First-principles data

1. InGaZnO₄ quenched into the amorphous state at 3 K ps⁻¹, Zn atom (with a share of the trapped electrons; neighbours O at 1.95, 1.96 and 2.10 Å; nearest metal In at 2.49 Å; 3.08 Å from the defect) at interstitial H (charge -1; as a hydroxyl; nearest metals Ga at 2.3 Å, Zn at 2.5 Å, Zn at 2.6 Å, In at 3.0 Å and Zn at 3.1 Å): LAK ΔSCF on r2SCAN geometries (remark: not checked against measurements; a learned potential made the glass; it may ionize in a larger cell; metals trap two of the electrons, and in HSE06 such forms are almost never as stable as charge +1; without the cell's charged background, about 0.2 eV higher per unit of positive charge) ΔBE(Zn 2p) relative to the Zn mean in the defect-free film -0.13 eV
2. an O vacancy with added 2 H near the interface of amorphous SiO2 on amorphous InGaZnO4 (model 2), 1.3 Å into the amorphous InGaZnO4 from interface 2: HSE06 (remark: one site in one model; the passivant doesn't stay bonded at the defect; this method missed its lab check) isotropic In-115 hyperfine coupling constant of the atom with the largest spin density, charge state +1 8917.5 MHz